HSE06 hybrid DFT run on Ba2CuAu (P63/mmc), +1.5% uniaxial strain along [1-100] finished: density of states within about 0.2 eV of the Fermi level = 0.501 states/eV per atom, energy relative to the unstrained cell = 0.933 meV/atom, uniaxial stress, positive in tension = 0.522 GPa
GLLB-SC run on Hf2CN4 (P-3m1) finished: calculated band gap = 4.2 eV
rSCAN run on CaAuSi (P-6m2) finished: density of states within about 0.2 eV of the Fermi level = 0.393 states/eV per atom, mean Fermi velocity = 7.025 10⁵ m/s
vdW-DF-cx run on Zr3S3Se2Te (Cm) finished: density of states within about 0.2 eV of the Fermi level = 0.107 states/eV per atom
revTPSS run on Ca2RuRhGe2 (P-4m2), cell parameters taken from Sr2RuRhGe2 finished: density of states within about 0.2 eV of the Fermi level = 0.586 states/eV per atom
GW (G0W0@r2SCAN) run on n = 2 Ruddlesden–Popper Sr3Ti2O7, [100], [001] shear strain component = +0.75% finished: calculated smallest direct gap = 4.000 eV
DFT (PBEsol) run on ZnSbInS4 (Imma) finished: elastic Debye temperature = 271.2 K
DFT (PBEsol) run on TiSn3S6Se2 (C2/m) finished: shear modulus (Hill average) = 23.77 GPa, Young's modulus (Hill average) = 59.30 GPa, Poisson's ratio (Hill average) = 0.247, longitudinal speed of sound in a polycrystal = 3.950 km/s, transverse speed of sound in a polycrystal = 2.289 km/s
DFT (PBEsol) run on ZrTaNbRu3 (P4mm) finished: bulk modulus = 224 GPa
PET-OMat-S (machine-learned potential) run on VCo (Pm-3m) (remark: without LO-TO splitting) finished: top optical phonon = 220 cm⁻¹
r2SCAN meta-GGA run on Mg2C3 (Pnnm), +2.25% shear strain between [001] and [010] finished: mean distance to the nearest neighbour = 1.671 Å, shortest distance from C to its first shell of neighbours = 1.323 Å, longest distance from C to its first shell of neighbours = 1.323 Å
HSE06 hybrid DFT run on VFeSb (P6_3/mmc), ε_[1-100] = +3%, uniaxial (remark: doubtful) finished: net moment = 0.8 μB per atom
r2SCANh run on ordered Cd0.25Hg0.75Te (I-42m), at 1 GPa finished: calculated smallest direct gap = 0.378 eV
rigid-ion Morse (force field) run on triclinic CaGe2O5, biaxial ε_∥ = -1%, (100) plane (remark: without LO-TO splitting) finished: top optical phonon = 958 cm⁻¹
PBEsol+DMFT run on Rh2Ni3 (I4/mmm) finished: largest lasting moment of a d shell in the paramagnet = 0.289 μB, largest instantaneous moment of a d shell = 1.267 μB, mass enhancement of the quasiparticles = 1.715
PET-OMat-S (machine-learned potential) run on In4As3Sb (R3m) finished: energy of formation = -0.2 eV per atom